DFT results

1. V3BiSr2O11 (space group P-1): DFT-r2SCAN Raman scattering efficiency of the strongest peak above 50 cm⁻¹ 144.1 10⁻⁹ per cm and steradian, differential Raman cross-section per unit volume summed over all non-LO lines above 50 cm⁻¹ 1633.2 10⁻⁹ per cm and steradian, fraction of the total integrated Raman intensity in the strongest peak 9 %, highest Γ-point phonon frequency without LO–TO splitting 961 cm^-1